First-principles data

1. bare Cu(111), surface Cu atom (bonded to 9 Cu, and to F of the adsorbate; level with the adsorbate-free surface's top heavy atom; one of 3 alike) beside reacted FNO (split into F (on Cu) and NO (on Cu)), coverage 1.14 per nm²: r²SCAN+rVV10 (remark: other products may be lower) shortest bond length Cu-Cu 2.46 Å, longest bond length Cu-Cu 2.64 Å, bond length Cu-F (to the adsorbate) 2.05 Å